DFT results

rock-salt BaTe [Fm-3m] was studied in r2SCANh, where its theoretical minimum direct energy gap equals 2.86 eV.

Within PBE0, orthorhombic MgCs2Ge3Se8 [P212121] is found to have a theoretical minimum direct energy gap of 3.34 eV. Experiment gives MgCs2Ge3Se8 (P212121) a band gap of 2.04 eV (orthorhombic).